[r²SCAN] SiC (P6_3mc, No. 186), 90° basal-plane Shockley partial, 4H polytype, Burgers vector 1/3⟨1-100⟩, line along ⟨11-20⟩, glide plane (0001), core structure: glide set, with the double-period reconstruction, dipole array with cores 19 Å apart (remark: not checked against measurements): smallest bond angle (at the Si core) = 94 degrees, largest bond angle (at the Si core) = 134 degrees, lowest change in an atom's Voronoi volume from the bulk (at the Si core) = -5.3 %, highest change in an atom's Voronoi volume from the bulk (at the Si core) = 14.5 %
[r²SCAN] aluminum antimonide (AlSb) (F-43m, No. 216), undissociated 60° dislocation, Burgers vector 1/2⟨110⟩, line along ⟨110⟩, glide plane (111), core structure: glide set, with a 5/7 ring and a single period, dipole array with cores 21 Å apart (remark: not checked against measurements): smallest bond angle (at the Sb core) = 81 degrees, largest bond angle (at the Sb core) = 136 degrees, lowest change in an atom's Voronoi volume from the bulk (at the Sb core) = -7.1 %, highest change in an atom's Voronoi volume from the bulk (at the Sb core) = 10.9 %
[r²SCAN] aluminum phosphide (AlP) (F-43m, No. 216), extrinsic Frank partial, b = 1/3⟨111⟩, ξ = ⟨110⟩, SF plane (111), best core geometry from the search, dipole configuration under periodic boundary conditions, core spacing 19 Å (remark: not checked against measurements): smallest bond angle (at the P core) = 82 degrees, largest bond angle (at the P core) = 149 degrees, lowest change in an atom's Voronoi volume from the bulk (at the P core) = -15.2 %, highest change in an atom's Voronoi volume from the bulk (at the P core) = 15.8 %
[r²SCAN] gallium antimonide (GaSb) (F-43m, No. 216), screw-oriented perfect dislocation, Burgers vector 1/2⟨110⟩, line along ⟨110⟩, core structure: glide set, reconstructed with a double period, dipole array with cores 21 Å apart (remark: not checked against measurements): smallest bond angle (at the core) = 90 degrees, largest bond angle (at the core) = 128 degrees, lowest change in an atom's Voronoi volume from the bulk (at the core) = -3.5 %, highest change in an atom's Voronoi volume from the bulk (at the core) = 9.7 %
[r²SCAN] zinc selenide (ZnSe) (F-43m, No. 216), screw-oriented perfect dislocation, Burgers vector 1/2⟨110⟩, line along ⟨110⟩, core structure: shuffle set, in the middle of a six-membered ring, dipole array with cores 20 Å apart (remark: not checked against measurements): smallest bond angle (at the core) = 90 degrees, largest bond angle (at the core) = 132 degrees, lowest change in an atom's Voronoi volume from the bulk (at the core) = -2.4 %, highest change in an atom's Voronoi volume from the bulk (at the core) = 1.2 %
[r²SCAN] gallium phosphide (GaP) (F-43m, No. 216), undissociated 60° dislocation, Burgers vector 1/2⟨110⟩, line along ⟨110⟩, glide plane (111), core structure: glide set, with a 5/7 ring and a single period, dipole array with cores 19 Å apart (remark: not checked against measurements): smallest bond angle (at the P core) = 85 degrees, largest bond angle (at the P core) = 137 degrees, lowest change in an atom's Voronoi volume from the bulk (at the P core) = -7.8 %, highest change in an atom's Voronoi volume from the bulk (at the P core) = 10.9 %
[r²SCAN] aluminum nitride (AlN) (P6_3mc, No. 186), a-type threading dislocation, Burgers vector 1/3⟨11-20⟩, line along [0001], glide plane (1-100), core structure: 5/7 ring, dipole array with cores 18 Å apart (remark: not checked against measurements; microscopy shows another core structure): smallest bond angle (at the core) = 80 degrees, largest bond angle (at the core) = 135 degrees
[r²SCAN] gallium arsenide (GaAs) (F-43m, No. 216), pure-edge Lomer dislocation with b = a/2⟨110⟩, Burgers vector 1/2⟨110⟩, line along ⟨110⟩, glide plane (001), core structure: 5/7 ring, dipole array with cores 20 Å apart (remark: not checked against measurements; the crystal between the cell's cores is strongly sheared): smallest bond angle (at the Ga core) = 98 degrees, largest bond angle (at the Ga core) = 133 degrees, lowest change in an atom's Voronoi volume from the bulk (at the Ga core) = -10.6 %, highest change in an atom's Voronoi volume from the bulk (at the Ga core) = 23.7 %
[r²SCAN] indium arsenide (InAs) (F-43m, No. 216), pure-edge Lomer dislocation with b = a/2⟨110⟩, Burgers vector 1/2⟨110⟩, line along ⟨110⟩, glide plane (001), core structure: 5/7 ring, dipole array with cores 21 Å apart (remark: not checked against measurements; the cell has little or no gap, so it may not be converged; the crystal between the cell's cores is strongly sheared): smallest bond angle (at the In core) = 98 degrees, largest bond angle (at the In core) = 133 degrees
[r²SCAN] zinc telluride (ZnTe) (F-43m, No. 216), 30° Shockley partials, Burgers vector 1/6⟨112⟩, line along ⟨110⟩, glide plane (111), core structure: glide set, unreconstructed, dipole array with cores 20 Å apart (remark: not checked against measurements): smallest bond angle (at the Zn core) = 94 degrees, largest bond angle (at the Zn core) = 125 degrees, lowest change in an atom's Voronoi volume from the bulk (at the Zn core) = -2.4 %, highest change in an atom's Voronoi volume from the bulk (at the Zn core) = 15.0 %
[r²SCAN] BP (F-43m, No. 216), extrinsic Frank partial, Burgers vector 1/3⟨111⟩, line along ⟨110⟩, fault plane (111), core structure: 5/7 ring, with every atom fourfold, dipole array with cores 16 Å apart (remark: not checked against measurements; the cell has little or no gap, so it may not be converged): smallest bond angle (at the B core) = 87 degrees, largest bond angle (at the B core) = 133 degrees